| Compound | Space group | System | Theory | Remark | Result |
|---|---|---|---|---|---|
| O-deficient site (V_O) with added Cl close to the a-HfO2/a-In2O3 interface | - | 5.4 Å into the a-HfO2 from interface 1 | r2SCAN | one site in one model; a nearby site is lower; a lower state of another sort isn't counted; a lower structure may be missing; not checked against measurements | energy of reaction for passivation, atoms referenced to Cl2 molecules, Fermi energy at midgap of a-In2O3 (negative = exothermic) -1.25 eV; reaction energy for passivating the defect with HCl and liberating 1/2 H2, Fermi level at the middle of the amorphous In2O3 band gap (exothermic negative) -0.28 eV |
| (101) surface of α-cristobalite SiO2 with a single-silanol density of 4.9 nm⁻² | - | etch step (*O)TiF3 + HF(g) + H2O(g) → *OH + H2O(g) + TiF4(g) (HF breaking the last Ti-O back bond, with H2O as the proton's relay; once the site has reacted with 2 HF; Ti in place of the reacting Si atom; the site also has a dative bond to *OH), 1.63 nm² slab model | r²SCAN+rVV10 | - | change in supercell dipole along the outward surface normal, from the pre-reaction surface to the post-reaction surface free of gaseous products 0.24 e Å |
| the gas-phase dissociative ionization e⁻ + TiCp(NH2) → Ti(NH2) + Cp⁺ + 2 e⁻ | - | - | CCSD(T)//ωB97X-D3(BJ) | not checked against measurements | thermochemical threshold E_th(0 K) 13.08 eV |
| interstitially incorporated Mg in amorphous Ta2O5 | - | defect charge +2, E_F at mid-gap, mean over cells (lowest-energy site in each) | r²SCAN+rVV10 on r²SCAN geometries | not checked against measurements; a learned potential made the glass | solution energy with respect to elemental bulk Mg -4.79 eV; E_sol (ref. free Mg atom) -6.61 eV |
| rutile cell of 8 TiO2 formula units in which 1 La and 1 P occupy Ti sites | - | space group P1, lowest-energy configuration sampled, fully relaxed at zero pressure, a ≤ b in the parent rutile frame | PBEsol | not checked against measurements; the rutile cell is partly reconstructed | lattice parameter along the a axis 4.736 Å; lattice parameter b 5.450 Å; length of lattice vector c 2.881 Å; volume per f.u. 36.35 Å^3; maximum deviation of the cell angles from 90° 11.6 degrees |
| gas-phase dissociative ionization e⁻ + MgCp(NCO) → MgCp⁺ + NCO + 2 e⁻ | - | - | B2GP-PLYP-D3(BJ)//ωB97X-D3(BJ) | not checked against measurements | thermochemical threshold E_th(0 K) 11.55 eV |
| TiN(111), with a full layer of O in the places of the next N, and H on one O in three | - | S atom (in CH3O3S, which has no bond to the surface; bonded to 3 O and C; accepting an H bond from O) of reacted MeSO3H (split into CH3O3S (with no bond to the surface) and H (on O)), coverage 1.08 per nm² | r²SCAN on r²SCAN+rVV10 geometries | an idealized termination; other products may be lower | initial-state Bader charge of S (no core hole) 3.22 e |
| gaseous Ti(NMe2) | - | - | PBE0-D3(BJ) | - | energy of the broken-symmetry doublet relative to the quartet 36.6 kJ mol⁻¹ |
| amorphous InGaZnO4 (cooled at 3 K/ps) | - | In atom (bonded to 6 O at 2.09 to 2.29 Å) (the lower in coupling of 2 such), defect-free, quenched sample 8 | r2SCAN | such values missed their lab check, which had only other elements; a learned potential made the glass | ¹¹⁵In NQCC (C_Q) -241 MHz; electric field gradient asymmetry parameter 0.29 |
| a-HfO2 on a-SiO2 | - | model's 35 Si atoms bonded to four O in the amorphous SiO2 in a stack | PBEsol on HSE06 geometries | atoms' shifts narrowly missed their lab check; one small model of the interface; the frozen core made Si's shifts 12% too large in test molecules | average Si 2p binding-energy shift in the initial-state approximation, referenced to the mean of the silicon atoms inside the amorphous SiO2 -0.02 eV; min ΔE_B(Si 2p, initial state) relative to the amorphous SiO2 interior mean -0.61 eV; maximum Si 2p binding-energy shift in the initial-state approximation, referenced to the mean in the amorphous SiO2 interior 0.54 eV |
| gas-phase reaction TeH(OH) → TeH + OH | - | - | a collision-limit estimate on PBE0-D3(BJ) | not checked against measurements; spin-orbit coupling is treated only roughly | log₁₀ of the upper-bound high-pressure-limit rate coefficient in s⁻¹ at 200 °C -10.3; log₁₀ of the upper-bound high-pressure-limit rate coefficient in s⁻¹ at 300 °C -5.6; log₁₀ of the upper-bound high-pressure-limit rate coefficient in s⁻¹ at 400 °C -2.4 |
| Pca21-phase ZrO2 doped with 3.12% Al and 3.12% Y (cation-site basis) and containing 1.56% compensating O vacancies (O-site basis) | - | stress-free, one Zr30AlYO63 SQS, homogeneous ferroelectric reversal, oxygen shifting across the cation planes via the Pbcm phase | r²SCAN+rVV10 | not checked against measurements | polarization reversal barrier 117.4 meV per formula unit; E_reversed − E_initial (dopants fixed in place) -0.1 meV per formula unit; c-axis spontaneous polarization, half the polarization change on switching 70.0 μC/cm2 |
| O2* → 2 O* on acac-precovered Rh(111) (1.9 acac/nm²) | - | 1.57 nm² cell, acac: acetylacetonate | harmonic transition-state theory on r²SCAN+rVV10//rev-vdW-DF2 | the same calculation in rev-vdW-DF2 missed its lab check on clean surfaces' barriers; the slab's lower magnetic state isn't used | decadic logarithm of the forward rate coefficient in s⁻¹ at 200 °C 11.4; decadic logarithm of the forward rate coefficient in s⁻¹ at 300 °C 11.7; decadic logarithm of the forward rate coefficient in s⁻¹ at 400 °C 11.9; base-10 logarithm of the per-site reverse rate constant in s⁻¹ at 300 °C and unit coverages -11.7 |
| the gas-phase dissociation CoOBr → CoO + Br | - | - | r²SCAN-D4//ωB97X-D3(BJ) | not checked against measurements | bond cleavage energy at 0 K 3.69 eV |
| [GeF(OH)4]⁻ + HF = [GeF2(OH)3]⁻ + H2O (aqueous) | - | - | PBE0-D3(BJ)/SMD//B3LYP-D4 with no outer waters | not checked against measurements, and ωB97M-V/SMD's mean absolute error on binding constants is 8.1 log units | log K_eq at 25 °C 9.6 |
| formation of CH3CH2CH2C* and H* from adsorbed CH3CH2CH2CH on (010)-oriented ScSi with Sc/Si surface termination (Miller indices for c < a < b) | - | - | harmonic transition-state theory on r²SCAN+rVV10//rev-vdW-DF2 | the same calculation in rev-vdW-DF2 missed its lab check on barriers; the program warned about an electronic state | decadic logarithm of the forward rate coefficient in s⁻¹ at 200 °C 4.2; decadic logarithm of the forward rate coefficient in s⁻¹ at 300 °C 5.8; decadic logarithm of the forward rate coefficient in s⁻¹ at 400 °C 6.8; base-10 logarithm of the per-site reverse rate constant in s⁻¹ at 300 °C and unit coverages 3.4 |
| Si | Fd-3m | ordered alloy with As on 1 of 16 Si sites, neutral Si15As cell of symmetry F-43m, in tension along [111], other stresses relaxed | PBEsol | not checked against measurements; earlier instabilities weren't tested | theoretical tensile strength, taken at the first true-stress peak 17.4 GPa; nominal tensile strain at the stress maximum 17.5 %; ideal tensile strength change (σ_alloy − σ_host)/σ_host -14.0 % |
| hexagonal Ru | P6_3/mmc | free-standing (10-10) nanofilm (thickness 0.7 nm), 6-layer slab, Ru-terminated on both sides with an as-cut outer interlayer spacing of 0.78 Å, ordered H adlayer on the top surface at 8.7 atoms/nm² | RPBE on rescaled r²SCAN geometries | functionals differ widely on its moments | max. site magnetic moment 0.14 μB; minimum local magnetic moment (negative if antiparallel to the largest) -0.02 μB; Σμ_i over all atoms in the 7-atom cell 0.13 μB |
| cubic InAs | F-43m | C substituting for In at an intrinsic stacking fault (ISF) on (111), net charge +1 e | r²SCAN (VASP) | - | Bader charge of C at the site nearest the fault plane -0.8 e; closest carbon–arsenic contact at the position nearest the plane of the fault 2.109 Å; off-center displacement of C at the site closest to the fault plane 0.03 Å; net atomic charge of C from Bader analysis, far from the fault -0.8 e; d_min(C–As) far from the fault 2.113 Å; off-center displacement of C far from the fault 0.00 Å |
| gas-phase ion-pair formation e⁻ + GeH(OMe)3 → Ge(OMe)3⁺ + H⁻ + e⁻ | - | - | B2GP-PLYP-D3(BJ)//ωB97X-D3(BJ) | not checked against measurements | thermochemical threshold E_th(0 K) 9.89 eV |
| hexagonal WC | P-6m2 | freestanding NW (wire axis ∥ [10-10], D = 0.65 nm), 16 atoms per unit cell, composition W8C8 | RPBE on rescaled r²SCAN geometries | functionals differ widely on its moments | max. site magnetic moment 0.07 μB; minimum local magnetic moment (negative if antiparallel to the largest) -0.07 μB; Σμ_i over all atoms in the 16-atom cell 0.00 μB |
| IrAl(110) slab with Al/Ir termination and a CHC adsorbate layer | - | lateral cell area: 1.02 nm² | rev-vdW-DF2 | - | work function Φ at 3.9 nm⁻² 4.18 eV; q_Bader per adsorbate (average, 3.9 nm⁻²) -1.13 e; work function Φ at 4.9 nm⁻² 4.05 eV; q_Bader per adsorbate (average, 4.9 nm⁻²) -1.05 e; work function Φ at 5.9 nm⁻² 3.89 eV; q_Bader per adsorbate (average, 5.9 nm⁻²) -1.00 e |
| gas-phase dissociation GaH2(NHMe)⁺ → GaH2 + NHMe⁺ (rearranged) | - | - | ωB97M-V//ωB97X-D3(BJ) | not checked against measurements | dissociation energy (T = 0 K) 1.22 eV |
| interstitial H in amorphous In-Ga-Zn oxide (In:Ga:Zn = 3:1:1) | - | mean over sites | DD-PBE0 + transition-state theory with r²SCAN prefactors | a learned potential made the glass; not checked against measurements; only 6 of 32 sites gave a value; a larger cell would probably lower r2SCAN's barrier at most sites | log10 of the rate in Hz at 100 °C for the lowest-barrier hop that takes H off a metal and into a hydroxyl, charge -1 3.7; log10 of the rate in Hz at 250 °C for the lowest-barrier hop that takes H off a metal and into a hydroxyl, charge -1 6.4; log10 of the rate in Hz at 400 °C for the lowest-barrier hop that takes H off a metal and into a hydroxyl, charge -1 8.0 |
| zirconium ad-atom on a single freestanding sheet of 2H-phase WS2 | - | - | r²SCAN+rVV10 | the same atoms are lower as another defect; such values missed their lab check | (1+/0) charge transition level above the VBM 1.25 eV; donor ionization energy (1+/0) 0.72 eV; position of the +1/0 defect transition level relative to E_vac -4.70 eV; acceptor ionization energy (0/1-) 2.29 eV; (0/1-) charge transition level below the CBM -0.32 eV; position of the 0/-1 defect transition level relative to E_vac -3.66 eV |
| Al(C2H5)3* → Al(C2H5)2* + C2H5* on C2H5-precovered, Al-terminated θ-CuAl2(001) (4.1 C2H5/nm²) | - | lateral cell area: 1.46 nm² | harmonic transition-state theory on r²SCAN+rVV10//rev-vdW-DF2 | the same calculation in rev-vdW-DF2 missed its lab check on clean surfaces' barriers; the surface itself rearranges; the layer rearranges into a higher form than its reference, and a lower one may exist; getting through the layer probably has a higher barrier; may be too fast, as any rise to the separated fragments isn't counted | decadic logarithm of the forward rate coefficient in s⁻¹ at 200 °C 7.0; decadic logarithm of the forward rate coefficient in s⁻¹ at 300 °C 7.6; decadic logarithm of the forward rate coefficient in s⁻¹ at 400 °C 8.1 |
| t-ZrO2 (101) slab in vacuum (P42/nmc, 6 cation layers) | - | indexed on a 3.6 × 3.6 × 5.2 Å cell, bare, doped with 1 Ge for Zr per 45 Å² cell, dopants in the outermost cation layer | LDA on r²SCAN+rVV10 geometries | the same calculation in r2SCAN+rVV10 missed its lab check | segregation energy from the film's middle (negative if favorable) 0.011 eV per Ge |
| Si at the Rh(111)/β-Si3N4(0001) coincidence interface | - | 1.56 nm² of interface per solute atom, surface cell ratio 25:3, relative rotation 30°, residual Si3N4 strain 2% / 2% | r2SCAN | not checked against measurements; an idealized interface, with no sites tried inside the Si3N4; the host has moments that may be an artifact; includes a transfer of charge that parted faces wouldn't have | solute segregation energy to the free Si3N4 fracture surface relative to a substitutional site in bulk Rh (negative if bound) 1.48 eV |
| the gas-phase abstraction Ga(CH3)3 + OH → Ga(CH2)(CH3)2 + H2O | - | - | ωB97M-V//ωB97X-D3(BJ) | - | Eckart tunneling correction factor for the highest transition state at 100 °C 1; Eckart tunneling correction factor for the highest transition state at 200 °C 1; Eckart tunneling correction factor for the highest transition state at 300 °C 1; Eckart tunneling correction factor for the highest transition state at 400 °C 1 |
| monoclinic (P21/c) HfO2 with Y on 12.5% of the cation sites, Ce on 6.25% of the cation sites and compensating vacancies on 3.12% of the O sites | - | stress-free, one quasi-random Hf26Y4Ce2O62 cell | r²SCAN+rVV10 | not checked against measurements; the polar phase is strongly distorted | energy above the polar orthorhombic phase (Pca2_1) 8.8 meV per formula unit |
| gaseous HfI(NMe2)3⁺ | - | doublet, cation of: tris(dimethylamido)iodohafnium | ωB97X-D3(BJ) | - | ZPE 6.686 eV |
| aqueous oxidation of the Ge-Ge bond of GeH2(GeH3)-GeH3 (a cluster model of germanium) by peracetic acid with HF | - | 3 additional explicit water molecules, 1 M preassociated etchant, single-step oxidation | ωB97M-V/SMD//B3LYP-D4 | this method missed its lab check | Gibbs energy change ΔG for forming the prereaction complex from the separated reactants at 25 °C 27.3 kJ mol⁻¹; ΔG_PC relative to isolated reactants (T = 25 °C) -346.4 kJ mol⁻¹ |